r²SCAN+U predicts that Ac4Al3VO12 (Im-3m) has a computed band gap of 1.51 eV.